SrRu2SiP (I4mm), neutral P-on-Ru antisite, 25-atom cell, from the pure elements
functional: DFT-HSE06
remark: doubtful: it includes the strain energy of another functional's geometry
defect formation energy: 2.81 eV

Si$_4$C (C2/m, no. 12), neutral Si-site vacancy (V$_\text{Si}$) (site 3 of 4), cell size N$_{atoms}$ = 30
functional: DFT-r2SCAN
mean outward shift of the defect site's first shell of neighbours: -0.403 Å
largest shift of a host atom: 0.492 Å

Ba2SeTe (P4/mmm), (110) surface, 16.9 Å film
functional: DFT-r2SCAN
ionization energy: 4.53 eV

Sr$_4$N$_2$HBr (R$\bar{3}$m, no. 166), N-site S (S$_\text{N}$), sublattice concentration 1/8
functional: r2SCAN+D4
computed widest gap near the Fermi level: 1.952 eV
computed gap between filled and empty levels: 0.000 eV